Simulation summary

Within hybrid DFT (HSE06), an O vacancy near the interface of HfO2/SiO2 on Si(001) (model 2) (within amorphous SiO₂, 1.6 Å from interface 3 (second SiO₂/HfO₂ boundary), site bound to 1 Hf + 2 Si) (remark: one site in one model; one charge is only metastable; the defect moves or rebonds away from this site; not converged with the cell's size; this method missed its lab check; includes rebonding) is found to have a ΔQ = (Σ m_i ΔR_i²)^½ between charge states +2 and +1 of 22.2 amu^½ Å. Within HSE06+D3(BJ), S on O's site near the interface of amorphous HfO2 on monolayer MoS2 (5.5 Å into the amorphous HfO2 from interface 2, at a site bonded to 3 Hf) (remark: one site in one model; a metastable level; not converged with the cell's size; its depth differs with its charge; this method missed its lab check; includes rebonding) is found to have a ΔQ = (Σ m_i ΔR_i²)^½ between charge states +4 and +3 of 15.8 amu^½ Å. Within HISS, a Ru substitutional on Zn in wurtzite zinc(II) oxide (total magnetic moment 0 μB for q = +2 and 1 μB for q = +1, metastable configuration at q = +1) is found to have a ΔQ in the one-dimensional configuration coordinate diagram (+2/+1) of 2.42 amu^½ Å and a largest single-atom relaxation between charge states +2 and +1 of 0.20 Å. Within HISS, N on O's site next to Ta on Hf's site in monoclinic HfO2 [P21/c] (on the O site with 3 Hf neighbours at a mean 2.08 Å, net spin 0 μB at charge +2 and 1 μB at charge +1) (remark: one charge is never the lowest (negative U)) is found to have a ΔQ in the one-dimensional configuration coordinate diagram (+2/+1) of 6.30 amu^½ Å and a largest single-atom relaxation between charge states +2 and +1 of 0.98 Å. Within hybrid DFT (HSE06), a N substitutional on O in anatase titania (M_tot = 1 μ_B at q = 0, M_tot = 0 μ_B at q = -1) (remark: one charge is never the lowest (negative U)) is found to have a ΔQ in the one-dimensional configuration coordinate diagram (0/-1) of 1.66 amu^½ Å and a largest single-atom relaxation between charge states 0 and -1 of 0.12 Å. Interstitial Ta in alpha-Al2O3 [R-3c] (net spin 0 μB at charge +3 and 1 μB at charge +2, in a metastable form at charge +2) was studied in hybrid DFT (HSE06) (remark: one charge is never the lowest (negative U); it has rearranged away from the named sites), where its ΔQ in the one-dimensional configuration coordinate diagram (+3/+2) equals 1.47 amu^½ Å and its largest single-atom relaxation between charge states +3 and +2 equals 0.10 Å. Au on Ga's site in beta-Ga2O3 [C2/m] (on the Ga site with 6 O neighbours at a mean 2.00 Å, net spin 0 μB at charge 0 and 1 μB at charge -1) was studied in HISS, where its ΔQ in the one-dimensional configuration coordinate diagram (0/-1) equals 2.58 amu^½ Å and its largest single-atom relaxation between charge states 0 and -1 equals 0.22 Å. A C-on-Si antisite defect paired with a F substitutional on C in 4H-carborundum (Si_h–C_k site pair, total magnetization 1 μ_B (q = 0) and 0 μ_B (q = -1)) was studied in DFT (r2SCAN), where its ΔQ in the one-dimensional configuration coordinate diagram (0/-1) equals 1.12 amu^½ Å and its largest single-atom relaxation between charge states 0 and -1 equals 0.22 Å. Within HISS, a P substitutional on Ge paired with a Si vacancy in zinc blende Si₀.₅Ge₀.₅ (atomically ordered alloy, net magnetization 0 μB/cell (q = +1), 1 μB/cell (q = 0)) is found to have a ΔQ in the one-dimensional configuration coordinate diagram (+1/0) of 2.89 amu^½ Å and a largest single-atom relaxation between charge states +1 and 0 of 0.18 Å. A Zn substitutional on Al paired with an Al vacancy in wurtzite aluminium nitride (M_tot = 3 μ_B at q = +1, M_tot = 2 μ_B at q = 0) was studied in DD-r2SCAN (remark: the same atoms are lower as another defect; the spin is unsure; may be a broken-symmetry spin state), where its ΔQ in the one-dimensional configuration coordinate diagram (+1/0) equals 2.07 amu^½ Å and its largest single-atom relaxation between charge states +1 and 0 equals 0.23 Å. A native Zr interstitial in m-zirconium oxide (M_tot = 1 μ_B at q = +3, M_tot = 0 μ_B at q = +2) was studied in HISS, where its ΔQ in the one-dimensional configuration coordinate diagram (+3/+2) equals 2.15 amu^½ Å and its largest single-atom relaxation between charge states +3 and +2 equals 0.15 Å. an O vacancy near the interfaces of ZrO₂ over SiO₂ on Si(001) (interface 3, second contact of SiO₂ with ZrO₂, 2.3 Å into a-SiO₂, site coordinated by 2 Si) was studied in hybrid DFT (HSE06) (remark: one site in one model; includes a wider rearrangement of the stack; not converged with the cell's size; this method missed its lab check; includes rebonding), where its ΔQ = (Σ m_i ΔR_i²)^½ between charge states +2 and 0 equals 29.1 amu^½ Å. Within DD-r2SCAN, a Re substitutional on Mg in MgO (magnesia) [Fm3̄m, No. 225] (M_tot = 2 μ_B at q = +3, M_tot = 3 μ_B at q = +2) is found to have a ΔQ in the one-dimensional configuration coordinate diagram (+3/+2) of 1.07 amu^½ Å and a largest single-atom relaxation between charge states +3 and +2 of 0.09 Å. Within DFT (r2SCAN), a Ge substitutional paired with interstitial N in diamond cubic elemental silicon [Fd3̄m, No. 227] (total magnetic moment 1 μB for q = 0 and 0 μB for q = -1, metastable configuration at q = -1) (remark: one charge would lose its carrier to a band) is found to have a ΔQ in the one-dimensional configuration coordinate diagram (0/-1) of 2.10 amu^½ Å and a largest single-atom relaxation between charge states 0 and -1 of 0.27 Å. An Ag substitutional on Ga in CuAu-type In₀.₅Ga₀.₅As (M_tot = 1 μ_B at q = -1, M_tot = 0 μ_B at q = -2) was studied in hybrid DFT (HSE06), where its ΔQ in the one-dimensional configuration coordinate diagram (-1/-2) equals 2.25 amu^½ Å and its largest single-atom relaxation between charge states -1 and -2 equals 0.08 Å. Within hybrid DFT (HSE06), a Mg substitutional on Zn paired with an In vacancy in InGaZnO₄ (indium gallium zinc oxide) [P2/m, No. 10] (cations ordered, In site, first shell of 6 O with mean distance 2.19 Å, m_tot = 2 μB at q = -1 and 1 μB at q = -2) (remark: the same atoms are lower as another defect) is found to have a ΔQ in the one-dimensional configuration coordinate diagram (-1/-2) of 2.94 amu^½ Å and a largest single-atom relaxation between charge states -1 and -2 of 0.19 Å.